First-principles data

Q: What does PET-OMAD-S (machine-learned potential) give for tetragonal In<sub>2</sub>PAs [P-4m2] (uniaxially strained by +4.5% along [001])?
A: The elastic strain energy is 8.502 meV/atom and the uniaxial stress (tension positive) is 2.357 GPa.